Task: estimate the MS2 result for cristobalite-type BAsO₄ (at p = 6 GPa).
Answer: electron effective mass 0.62 m_e